Simulation summary

r²SCAN predicts that Pd8Cu2Ge [C2/m, no. 12] has a nearest-neighbour Pd–Cu distance of 2.53 Å and a nearest-neighbour Pd–Ge distance of 2.55 Å.

r²SCAN+rVV10 predicts that K3H2I [P-3m1, no. 164] has a nearest-neighbour K–H distance of 2.93 Å and a nearest-neighbour K–I distance of 3.40 Å.

r²SCAN+rVV10 predicts that K6MnTe4 [P63mc] has a Mn spin moment magnitude (with SOC) of 4.39 μB.

r²SCAN gives Nb2CoRh [P4/mmm, no. 123] a C_abs/V of a small sphere in water (400–700 nm) of 11 μm²/μm³ and a C_abs/V of a small sphere in water (700–1350 nm) of 4.0 μm²/μm³.

r²SCAN gives Yb2Zn(SO4)2(TeO3)2 [P-1, no. 2] an electron density-of-states effective mass of 12 m_0, an effective conduction band density of states (300 K) of 1.1e+21 cm^-3, an energy distance to the next-lowest conduction band with the same spin orientation of 0.00 eV, a separation between the spin-up and spin-down conduction band minima of 3.78 eV, a hole effective mass mh* of 5.3 m_0 and a valence-band density-of-states effective mass of 8.6 m_0.

r²SCAN+rVV10 shifted to the HSE06 gap gives C8H40N4O16P4 [P2_1/c, no. 14] a direct absorption edge (α = 1 μm⁻¹) of 8.39 eV, a calculated energy difference ΔE (absorption onset minus band gap) of 0.58 eV, a direct absorption edge (α = 10 μm⁻¹) of 9.37 eV, a direct contribution to the absorption coefficient at 589 nm of 0.00 per μm and an ideal solar cell efficiency η (thickness L = 0.5 μm, direct absorption) of 0.0 %.

r²SCAN predicts that LaRh4O8 [R-3m, no. 166] has a calculated width of the forbidden gap in the insulating spin sub-band of 1.90 eV.

r²SCAN+rVV10 gives AuI7 [P-1, no. 2] an avg. Bader charge (Au) of 0.13 e and an avg. Bader charge (I) of -0.02 e.

r²SCAN predicts that Na3B6O10Cl [P212121] has a n(B 2p) per atom summed over filled states of 1.1, a VBM-referenced center of mass of the occupied B 2p partial DOS of -5.32 eV, a n(O 2p) per atom summed over filled states of 4.9, a VBM-referenced center of mass of the occupied O 2p partial DOS of -3.22 eV, a n(Cl 3p) per atom summed over filled states of 5.8 and a VBM-referenced center of mass of the occupied Cl 3p partial DOS of -0.26 eV.

r²SCAN predicts that Y2Cu6Al [P-3m1, no. 164] has an Al-site Vzz of 0.61 ×10²¹ V/m², a (Vxx − Vyy)/Vzz at the Al site of 0.00, an absolute value of eQV_zz/h at the aluminum nucleus of 2.18 MHz and a highest Al NQR frequency of 0.653 MHz.

r²SCAN predicts that Y3Rh4Zn [R-3m, no. 166] has a reflectivity for light of wavelength 450 nm of 40 %, a reflectivity for light of wavelength 550 nm of 46 %, a reflectivity for light of wavelength 633 nm of 55 % and a reflectivity for light of wavelength 650 nm of 56 %.

r²SCAN gives FeIrCuZn [I-4m2, no. 119] a calculated band gap in the presence of spin-orbit coupling of 0.00 eV.